DFT results

amorphous phase of In-Ga-Zn-O with 2:1:1 cation stoichiometry, O atom (bonded to 2 In and 1 Ga; to 3 In and 1 Ga without the defect; 3.20 Å from the defect) at interstitial H (charge -1; as a hydroxyl; nearest metals Ga at 2.5 Å, Ga at 2.6 Å, In at 2.8 Å, Ga at 3.1 Å and Ga at 3.1 Å) by HSE06 on r²SCAN geometries (remark: such values missed their lab check; a learned potential made the glass; it may ionize in a larger cell; metals trap two of the electrons, and in HSE06 such forms are almost never as stable as charge +1; includes a lasting rearrangement of the glass) -> C_Q(¹⁷O) 3.56 MHz
amorphous InGaZnO4 of low density (5.53 g/cm³), O atom (bonded to 1 In, 1 Ga and 1 Zn; to 1 In, 1 Ga and 2 Zn without the defect; 3.10 Å from the defect) at an O vacancy holding one H (charge -1; as H on metal; the missing O was bonded to 1 In and 2 Zn; nearest metals Zn at 1.2 Å, In at 1.9 Å, Zn at 2.1 Å, Ga at 3.1 Å and Zn at 3.7 Å) by LAK on r²SCAN geometries (remark: such values missed their lab check; a learned potential made the glass; metals trap two of the electrons, and in HSE06 such forms are almost never as stable as charge +1; includes a lasting rearrangement of the glass) -> C_Q(¹⁷O) 3.72 MHz
amorphous phase of In-Ga-Zn-O with 5:1:3 cation stoichiometry, O atom (bonded to 2 In and 1 Ga; 2.89 Å from the defect) at an O vacancy holding one H (charge +1; as H on metal; the missing O was bonded to 3 In and 1 Zn; nearest metals In at 2.0 Å, In at 2.2 Å, Zn at 2.2 Å, In at 2.7 Å and In at 3.5 Å) by LAK on r²SCAN geometries (remark: such values missed their lab check; a learned potential made the glass) -> C_Q(¹⁷O) 4.71 MHz
amorphous In-Zn-O with In:Zn = 1:2, O atom (bonded to 3 In and 1 Zn; 3.84 Å from the defect) at interstitial H (charge +1; as a hydroxyl; nearest metals Zn at 2.5 Å, In at 2.5 Å, In at 2.7 Å, In at 2.7 Å and In at 2.8 Å) by HSE06 on r²SCAN geometries (remark: such values missed their lab check; a learned potential made the glass) -> C_Q(¹⁷O) 1.73 MHz
amorphous phase of In-Ga-Zn-O with 5:1:6 cation stoichiometry, O atom (bonded to 2 In and 2 Zn; 3.60 Å from the defect) at an O vacancy (charge 0; the missing O was bonded to 3 In; nearest metals In at 1.3 Å, In at 2.2 Å, In at 3.0 Å, Zn at 3.3 Å and In at 3.3 Å) by LAK on r²SCAN geometries (remark: such values missed their lab check; a learned potential made the glass; includes a lasting rearrangement of the glass) -> C_Q(¹⁷O) -1.10 MHz
amorphous In-Ga-Zn oxide (In:Ga:Zn = 3:2:1), O atom (bonded to 2 In and 1 Ga; 3.32 Å from the defect) at an O vacancy (charge +2; the missing O was bonded to 3 In and 1 Ga; nearest metals In at 2.1 Å, In at 2.5 Å, In at 2.5 Å, Ga at 2.8 Å and Ga at 3.7 Å) by HSE06 on r²SCAN geometries (remark: such values missed their lab check; a learned potential made the glass) -> C_Q(¹⁷O) 5.70 MHz
amorphous phase of In-Ga-Zn-O with 2:1:2 cation stoichiometry, O atom (bonded to 3 In and 1 Zn; 2.96 Å from the defect) at interstitial H (charge -1; as H on metal; nearest metals In at 1.9 Å, In at 2.0 Å, Zn at 3.1 Å, Zn at 3.3 Å and Zn at 3.5 Å) by HSE06 on r²SCAN geometries (remark: such values missed their lab check; a learned potential made the glass; usually not the lowest form at this charge; includes a lasting rearrangement of the glass; the sign means little, as η is near 1) -> C_Q(¹⁷O) 3.00 MHz
amorphous In2O3, O atom (bonded to 4 In; 3.50 Å from the defect) at interstitial H (charge +1; as a hydroxyl; nearest metals In at 2.7 Å, In at 2.7 Å, In at 2.7 Å, In at 2.8 Å and In at 2.9 Å) by r2SCAN meta-GGA (remark: such values missed their lab check; a learned potential made the glass) -> C_Q(¹⁷O) 3.72 MHz, EFG asymmetry parameter η 0.86
amorphous phase of In-Ga-Zn-O with 3:1:1 cation stoichiometry, O atom (bonded to 3 In; to 2 In and 1 Zn without the defect; 2.65 Å from the defect) at interstitial H (charge -1; as H on metal; nearest metals Zn at 1.6 Å, Zn at 1.7 Å, In at 2.6 Å, In at 2.7 Å and In at 3.5 Å) by HSE06 on r²SCAN geometries (remark: such values missed their lab check; a learned potential made the glass; usually not the lowest form at this charge; includes a lasting rearrangement of the glass) -> C_Q(¹⁷O) 5.46 MHz
amorphous phase of In-Ga-Zn-O with 1:3:2 cation stoichiometry, O atom (bonded to 2 In, 1 Ga and 1 Zn at 1.89 to 2.30 Å), melt-quench model no. 4, without defects by LAK on r²SCAN geometries (remark: such values missed their lab check; a learned potential made the glass; the sign means little, as η is near 1) -> C_Q(¹⁷O) -2.28 MHz
amorphous In-Zn-O with In:Zn = 1:3, O atom (bonded to 4 Zn; 3.94 Å from the defect) at interstitial H (charge +1; as a hydroxyl; nearest metals Zn at 2.4 Å, Zn at 2.5 Å, Zn at 2.5 Å, Zn at 2.5 Å and In at 2.6 Å) by HSE06 on r²SCAN geometries (remark: such values missed their lab check; a learned potential made the glass) -> C_Q(¹⁷O) -2.11 MHz
amorphous Ga-Zn-O with Ga:Zn = 1:1, O atom (bonded to 2 Ga and 1 Zn; 2.51 Å from the defect) at an O vacancy (charge 0; the missing O was bonded to 2 Ga and 2 Zn; nearest metals Ga at 1.4 Å, Ga at 1.6 Å, Zn at 2.3 Å, Zn at 2.8 Å and Zn at 2.9 Å) by LAK on r²SCAN geometries (remark: such values missed their lab check; a learned potential made the glass) -> C_Q(¹⁷O) 4.91 MHz
amorphous phase of In-Ga-Zn-O with 4:2:3 cation stoichiometry, O atom (bonded to 1 In and 2 Ga; 3.49 Å from the defect) at an O vacancy holding two H (charge +2; as one H on metal and a hydroxyl; the missing O was bonded to 2 In and 2 Ga; nearest metals Ga at 1.8 Å, Ga at 2.2 Å, In at 2.4 Å, In at 2.5 Å and Zn at 3.5 Å) by LAK on r²SCAN geometries (remark: such values missed their lab check; a learned potential made the glass) -> C_Q(¹⁷O) 5.31 MHz
amorphous phase of In-Ga-Zn-O with 1:2:1 cation stoichiometry, O atom (bonded to 3 Ga at 1.87 to 2.00 Å), melt-quench model no. 3, without defects by r²SCAN with semicore states (remark: such values missed their lab check; a learned potential made the glass) -> C_Q(¹⁷O) 5.82 MHz
amorphous phase of In-Ga-Zn-O with 3:1:2 cation stoichiometry, O atom (bonded to 2 Ga and 1 Zn; 3.28 Å from the defect) at an O vacancy holding one H (charge +1; as H on metal; the missing O was bonded to 2 In and 1 Ga; nearest metals In at 2.0 Å, In at 2.4 Å, Ga at 2.4 Å, Ga at 3.2 Å and Zn at 3.5 Å) by LAK on r²SCAN geometries (remark: such values missed their lab check; a learned potential made the glass) -> C_Q(¹⁷O) 5.23 MHz
amorphous phase of In-Ga-Zn-O with 2:1:3 cation stoichiometry, O atom (bonded to 1 In, 1 Ga and 1 Zn; 2.83 Å from the defect) at interstitial H (charge +1; as a hydroxyl; nearest metals Zn at 2.5 Å, Zn at 2.5 Å, In at 2.7 Å, Zn at 2.7 Å and In at 3.0 Å) by HSE06 on r²SCAN geometries (remark: such values missed their lab check; a learned potential made the glass; the sign means little, as η is near 1) -> C_Q(¹⁷O) 5.07 MHz
amorphous phase of In-Ga-Zn-O with 1:1:2 cation stoichiometry, O atom (bonded to 2 In and 1 Zn; 3.66 Å from the defect) at interstitial H (charge -1; as a hydroxyl; nearest metals Ga at 2.5 Å, In at 2.7 Å, Ga at 2.8 Å, In at 3.0 Å and Zn at 3.1 Å) by HSE06 on r²SCAN geometries (remark: such values missed their lab check; a learned potential made the glass; the structure isn't a minimum in HSE06; metals trap two of the electrons, and in HSE06 such forms are almost never as stable as charge +1; includes a lasting rearrangement of the glass) -> C_Q(¹⁷O) 4.82 MHz
amorphous Ga-Zn-O with Ga:Zn = 2:1, O atom (bonded to 3 Ga; 1.81 Å from the defect) at interstitial H (charge +1; as a hydroxyl; nearest metals Ga at 2.4 Å, Zn at 2.5 Å, Ga at 2.7 Å, Ga at 2.8 Å and Zn at 2.8 Å) by LAK on r²SCAN geometries (remark: such values missed their lab check; a learned potential made the glass) -> C_Q(¹⁷O) 3.72 MHz
amorphous In-Zn-O with In:Zn = 1:1, O atom (bonded to 3 In and 1 Zn at 1.97 to 2.50 Å), melt-quench model no. 1, without defects by r2SCAN meta-GGA (remark: such values missed their lab check; a learned potential made the glass) -> C_Q(¹⁷O) -2.46 MHz, EFG asymmetry parameter η 0.76
amorphous In-Ga-O with In:Ga = 1:5, O atom (bonded to 1 In and 2 Ga; 2.39 Å from the defect) at interstitial H (charge -1; as a hydroxyl; nearest metals Ga at 2.4 Å, Ga at 2.4 Å, In at 2.5 Å, In at 2.6 Å and Ga at 3.0 Å) by LAK on r²SCAN geometries (remark: such values missed their lab check; a learned potential made the glass; metals trap two of the electrons, and in HSE06 such forms are almost never as stable as charge +1) -> C_Q(¹⁷O) 6.08 MHz
amorphous In-Zn-O with In:Zn = 2:1, O atom (bonded to 3 In and 1 Zn; to 2 In and 1 Zn without the defect; 2.47 Å from the defect) at interstitial H (charge -1; as a hydroxyl; nearest metals Zn at 2.6 Å, In at 2.7 Å, In at 2.8 Å, Zn at 2.9 Å and In at 3.1 Å) by HSE06 on r²SCAN geometries (remark: such values missed their lab check; a learned potential made the glass; it may ionize in a larger cell; metals trap two of the electrons, and in HSE06 such forms are almost never as stable as charge +1) -> C_Q(¹⁷O) 4.04 MHz